Simulation summary

compound	system	method	remark	log10 of the net rate per site in s⁻¹ at 150 °C, ignoring competing reactions	log10 of the net rate per site in s⁻¹ at 250 °C, ignoring competing reactions	log10 of the net rate per site in s⁻¹ at 350 °C, ignoring competing reactions	log10 of the net rate per site in s⁻¹ at 450 °C, ignoring competing reactions
a-Ta2O5 slab with 4.7 surface OH per nm²	reaction C5H7O2* + H* → Hacac at a full inhibitor layer of acetylacetone (enol) (bound by Hacac + OH* → C5H7O2* + H2O; 3.1 per nm²), 1.27 nm² cell	transition-state theory on ωB97M-V//r2SCAN+rVV10	r2SCAN+rVV10 missed its lab check on layers' densities and losses; a higher saddle may lie on the way; one patch of a glass that a learned potential made; other bonds change too; the loss may only thin the layer; the slab has a lower form	-2.5	0.5	2.6	4.1